| formula | case | functional | remark | binding energy E_b of the molybdenum 3d5/2 level with respect to the Fermi energy after calibration to one experimental line [eV] | Mo 3d5/2 core-level shift with respect to the substrate line [eV] |
|---|---|---|---|---|---|
| bare Mo(110) | surface Mo atom (bonded to 10 Mo, and to 3 C of the adsorbate; 0.1 Å above the adsorbate-free surface's top heavy atom) beside intact adsorbed thiophene, coverage 0.89 per nm² | RPBE ΔSCF on r2SCAN+rVV10 geometries | its lab check passed, but had no case like this; at best metastable, as a reacted form is lower | 227.80 | -0.09 |